Simulation summary

Sr₃O₅C [I4/mcm], yttrium replacing strontium (Y_Sr), site multiplicity 8, Wyckoff letter h, frac. coords 0.18 0.68 0 by r²SCAN with HSE06 band edges => trap level Et − Ev (0/+1) 5.38 eV, trap depth Ec − Et (0/+1) 1.20 eV, trap level Et − Ev (-1/0) 6.21 eV, trap depth Ec − Et (-1/0) 0.37 eV
Li8Ta2O9 [P-1], Li vacancy, site 2i at 0.45 0.12 0.26 by HSE06 hybrid DFT => trap level Et − Ev (-1/0) 1.04 eV, trap depth Ec − Et (-1/0) 4.53 eV
K₄SnO₄ (potassium orthostannate) [P-1], vanadium replacing tin by r²SCAN with HSE06 band edges (remark: further charges may be stable; Its formation energy is below zero at every Fermi level, so either the crystal takes up this defect in bulk, or a competing phase that would limit it isn't listed) => trap level Et − Ev (0/+1) 3.02 eV, trap depth Ec − Et (0/+1) 0.99 eV
Ca₄GeN₄ [P2₁/c], aluminum replacing germanium (Al_Ge) by HSE06 hybrid DFT => trap level Et − Ev (-1/0) 0.75 eV, trap depth Ec − Et (-1/0) 1.70 eV